{"compound": "amorphous InGaZnO4 of low density (4.75 g/cm³)", "system": "O atom (bonded to 1 In, 1 Ga and 1 Zn at 1.81 to 2.09 Å), defect-free, quenched sample 2", "method": "r2SCAN with semicore states", "remark": "such values missed their lab check; a learned potential made the glass", "¹⁷O C_Q [MHz]": 5.60}
{"compound": "amorphous Ga2O3 (a-Ga2O3)", "system": "O atom (bonded to 3 Ga; 3.18 Å from the defect) at interstitial H (charge +1; as a hydroxyl; nearest metals Ga at 2.4 Å, Ga at 2.5 Å, Ga at 2.8 Å, Ga at 3.3 Å and Ga at 3.3 Å)", "method": "LAK on r2SCAN geometries", "remark": "such values missed their lab check; a learned potential made the glass; includes a lasting rearrangement of the glass", "¹⁷O C_Q [MHz]": 5.16}
{"compound": "In-Ga-Zn oxide (amorphous, 1:3:2 metal atomic ratio)", "system": "O atom (bonded to 2 Ga and 1 Zn; 2.61 Å from the defect) at an O vacancy holding two H (charge +2; as one H on metal and a hydroxyl; the missing O was bonded to 1 In, 1 Ga and 2 Zn; nearest metals Ga at 1.7 Å, Zn at 2.1 Å, Zn at 2.3 Å, In at 2.8 Å and Ga at 3.5 Å)", "method": "HSE06 on r2SCAN geometries", "remark": "such values missed their lab check; a learned potential made the glass", "¹⁷O C_Q [MHz]": 5.62}
{"compound": "In-Ga-Zn oxide (amorphous, 4:1:1 metal atomic ratio)", "system": "O atom (bonded to 4 In; to 3 In without the defect; 3.09 Å from the defect) at interstitial H (charge +1; as a hydroxyl; nearest metals In at 2.6 Å, In at 2.6 Å, In at 2.7 Å, In at 3.2 Å and In at 3.5 Å)", "method": "LAK on r2SCAN geometries", "remark": "such values missed their lab check; a learned potential made the glass; the structure isn't a minimum in HSE06", "¹⁷O C_Q [MHz]": 2.81}
{"compound": "In-Ga-Zn oxide (amorphous, 5:1:6 metal atomic ratio)", "system": "O atom (bonded to 4 In; 3.86 Å from the defect) at interstitial H (charge -1; as a hydroxyl; nearest metals Zn at 2.4 Å, Zn at 2.5 Å, In at 2.7 Å, Zn at 2.9 Å and Zn at 3.3 Å)", "method": "HSE06 on r2SCAN geometries", "remark": "such values missed their lab check; a learned potential made the glass; it may ionize in a larger cell; metals trap two of the electrons, and in HSE06 such forms are almost never as stable as charge +1", "¹⁷O C_Q [MHz]": 3.16}
{"compound": "amorphous In-Ga-Zn oxide (In:Ga:Zn = 1:1:4)", "system": "O atom (bonded to 2 In and 2 Zn; 3.18 Å from the defect) at an O vacancy holding one H (charge -1; as H on metal; the missing O was bonded to 1 In, 1 Ga and 2 Zn; nearest metals Zn at 1.6 Å, In at 1.6 Å, Zn at 2.1 Å, Zn at 2.4 Å and Ga at 2.9 Å)", "method": "HSE06 on r2SCAN geometries", "remark": "such values missed their lab check; a learned potential made the glass; it may ionize in a larger cell; metals trap two of the electrons, and in HSE06 such forms are almost never as stable as charge +1", "¹⁷O C_Q [MHz]": 4.88}
{"compound": "In-Ga-Zn oxide (amorphous, 2:1:1 metal atomic ratio)", "system": "O atom (bonded to 2 In and 1 Zn at 1.96 to 2.09 Å), defect-free, melt-quenched sample 4", "method": "LAK on r2SCAN geometries", "remark": "such values missed their lab check; a learned potential made the glass", "¹⁷O C_Q [MHz]": 4.87}
{"compound": "amorphous In-Ga-Zn oxide (In:Ga:Zn = 3:1:2)", "system": "O atom (neighbours In at 2.12 Å (which has 4 O), In at 2.17 Å (5 O), Zn at 2.18 Å (4 O), In at 2.22 Å (5 O); 2.54 Å from the defect) at interstitial H (charge -1; as H on metal; nearest metals Zn at 1.8 Å, In at 1.8 Å, Ga at 2.3 Å, Zn at 2.6 Å and In at 3.5 Å)", "method": "r²SCAN", "remark": "such values missed their lab check; a learned potential made the glass; usually not the lowest form at this charge", "¹⁷O C_Q [MHz]": -3.03, "η (EFG)": 0.24}
{"compound": "amorphous In-Ga-Zn oxide (In:Ga:Zn = 10:1:1)", "system": "O atom (neighbours Zn at 1.99 Å (which has 4 O), Zn at 2.07 Å (5 O), In at 2.13 Å (4 O), In at 2.16 Å (4 O); 2.43 Å from the defect) at an O vacancy (charge 0; the missing O was bonded to 4 In; nearest metals In at 2.0 Å, In at 2.0 Å, In at 2.5 Å, In at 3.0 Å and Zn at 3.4 Å)", "method": "LAK on r2SCAN geometries", "remark": "such values missed their lab check; a learned potential made the glass; it may ionize in a larger cell", "¹⁷O C_Q [MHz]": 1.46, "η (EFG)": 0.39}
{"compound": "amorphous indium zinc oxide with an atomic In:Zn ratio of 1:3", "system": "O atom (bonded to 3 In and 1 Zn; 2.74 Å from the defect) at an O vacancy holding two H (charge 0; as two H on metals; the missing O was bonded to 1 In and 3 Zn; nearest metals Zn at 2.1 Å, Zn at 2.1 Å, Zn at 2.3 Å, In at 2.3 Å and Zn at 3.2 Å)", "method": "HSE06 on r2SCAN geometries", "remark": "such values missed their lab check; a learned potential made the glass", "¹⁷O C_Q [MHz]": 2.88}
{"compound": "amorphous In-Ga-Zn oxide (In:Ga:Zn = 4:2:3)", "system": "O atom (bonded to 2 In and 2 Zn; 2.92 Å from the defect) at an O vacancy holding one H (charge +1; as H on metal; the missing O was bonded to 3 In and 1 Zn; nearest metals In at 2.1 Å, In at 2.3 Å, Zn at 2.4 Å, In at 2.7 Å and Zn at 3.1 Å)", "method": "r²SCAN", "remark": "such values missed their lab check; a learned potential made the glass", "¹⁷O C_Q [MHz]": -3.45, "η (EFG)": 0.51}
{"compound": "amorphous indium zinc oxide with an atomic In:Zn ratio of 1:2", "system": "O atom (bonded to 1 In and 3 Zn; 3.01 Å from the defect) at interstitial H (charge -1; as H on metal; nearest metals Zn at 1.5 Å, In at 2.2 Å, Zn at 2.5 Å, In at 2.6 Å and Zn at 2.8 Å)", "method": "r²SCAN", "remark": "such values missed their lab check; a learned potential made the glass; usually not the lowest form at this charge; includes a lasting rearrangement of the glass", "¹⁷O C_Q [MHz]": 4.33, "η (EFG)": 0.13}
{"compound": "amorphous indium gallium oxide with an atomic In:Ga ratio of 3:1", "system": "O atom (bonded to 2 In and 1 Ga at 1.90 to 2.18 Å), defect-free, melt-quenched sample 2", "method": "r2SCAN with semicore states", "remark": "such values missed their lab check; a learned potential made the glass", "¹⁷O C_Q [MHz]": 4.47}
{"compound": "amorphous indium zinc oxide with an atomic In:Zn ratio of 1:1", "system": "O atom (bonded to 2 In and 2 Zn; 3.98 Å from the defect) at interstitial H (charge -1; as H on metal; nearest metals In at 2.0 Å, In at 2.0 Å, Zn at 2.8 Å, In at 2.9 Å and In at 3.8 Å)", "method": "HSE06 on r2SCAN geometries", "remark": "such values missed their lab check; a learned potential made the glass; usually not the lowest form at this charge", "¹⁷O C_Q [MHz]": 2.05}
{"compound": "amorphous In-Ga-Zn oxide (In:Ga:Zn = 3:1:1)", "system": "O atom (bonded to 4 In at 2.06 to 2.20 Å), defect-free, quenched sample 4", "method": "HSE06 on r2SCAN geometries", "remark": "such values missed their lab check; a learned potential made the glass", "¹⁷O C_Q [MHz]": 1.37}
{"compound": "In-Ga-Zn oxide (amorphous, 1:1:2 metal atomic ratio)", "system": "O atom (bonded to 2 In and 1 Zn; 3.61 Å from the defect) at interstitial H (charge -1; as a hydroxyl; nearest metals Zn at 2.3 Å, Zn at 2.4 Å, In at 2.5 Å, Ga at 2.6 Å and Ga at 2.8 Å)", "method": "r²SCAN", "remark": "such values missed their lab check; a learned potential made the glass; it may ionize in a larger cell; metals trap two of the electrons, and in HSE06 such forms are almost never as stable as charge +1", "¹⁷O C_Q [MHz]": 4.90, "η (EFG)": 0.28}
{"compound": "In-Ga-Zn oxide (amorphous, 1:4:1 metal atomic ratio)", "system": "O atom (bonded to 2 In and 1 Ga; 3.92 Å from the defect) at an O vacancy holding one H (charge +1; as H on metal; the missing O was bonded to 1 In and 2 Ga; nearest metals Ga at 1.7 Å, Ga at 1.9 Å, In at 2.2 Å, Ga at 3.4 Å and In at 3.4 Å)", "method": "r²SCAN", "remark": "such values missed their lab check; a learned potential made the glass", "¹⁷O C_Q [MHz]": 4.48, "η (EFG)": 0.76}